Within MACE-MPA-0 (machine-learned potential), Ca3BaO (Pm-3m) is found to have an atomic volume of 30.1 Å3/atom.
TaSnSe$_{4}$ (P$\bar{3}$m1) ((0001) biaxial strain, ε = +1.5%) was studied in optB88-vdW, where its atomic volume equals 25.6 Å3/atom.